matlockite-type ClDyO by DFT (r2SCAN) => bulk modulus B0 82 GPa
triclinic Au₁₂C₂₁Si₂Ti₂₈ (space group P-1) by DFT (r2SCAN) => volume 12.7 A^3/atom
rhombohedral Al₁₀Fe₄Ni₅ (space group R-3m), neutral Fe vacancy by DFT (r2SCAN) => total magnetic moment difference (cell with one vacancy minus perfect cell) 0.76 Bohr magnetons
rhombohedral Co₇Si₁₈ (space group R-3m) by DFT (r2SCAN) => volume 13.5 A^3/atom